Computed values

* Cl/Si(111) with one Cl atop every surface Si atom, recoil ejection of Cl from the surface, Cl knocked outward at 0° to the surface normal, no atom higher, 1 Cl-Si bond to the substrate, 1.15 nm² supercell at 0 K: DFT-r2SCAN chlorine–silicon bond length to the surface before the kick 2.06 Å, q_Bader of the kicked Cl (before the kick) -0.72 e